Crystal & Theory & Remark & Transition-state energy for passing through the sheet, relative to an adatom on the pristine sheet [eV] \\
\hline
single Sr atom on freestanding monolayer 1H-MoS$_2$ with one Mo and three adjacent S atoms removed from the upper face & RPBE on r2SCAN+rVV10 geometries & the same calculation in r2SCAN+rVV10 missed its lab check & -0.49 \\